Task: estimate the r2SCAN+rVV10 result for Li2WO4-IV in C2/c.
Answer: net magnetic moment μ 0.00 Bohr magnetons per atom

Task: estimate the r2SCAN result for PbSrO2 in R-3m.
Answer: high-frequency relative permittivity 5.49, wavenumber of the softest optical phonon -36 1/cm and max. Gamma-point phonon frequency (incl. LO/TO splitting) 425 1/cm

Task: estimate the G₀W₀@r2SCAN result for SnTiBa2O6 in Fm-3m.
Answer: computed direct–fundamental quasiparticle gap difference (G₀W₀, electron–hole interaction neglected) 0.06 eV

Task: estimate the r2SCAN result for Rb2LiAlF6 in I4/mmm.
Answer: mass density 4.01 g/cm3, signed distance to the hull of all other phases (positive above) 24 meV per atom and cohesive energy Ec 4.64 eV atom⁻¹